## wurtzite GaN in P63mc, interstitial Ag, charge +2, spin 1/2, about Cs symmetry, nucleus: Ga with 4 N at 1.85 to 2.11 Å, 1 Ag at 2.35 Å and 3 Ga at 2.58 to 2.67 Å, part of the defect, 3.54 Å from the atom with the most spin
DD-PBE0 on HSE06 geometries results
⁶⁹Ga quadrupolar coupling constant CQ: -40.8 MHz
net unpaired spin inside the atomic Voronoi polyhedron: 0.001 electrons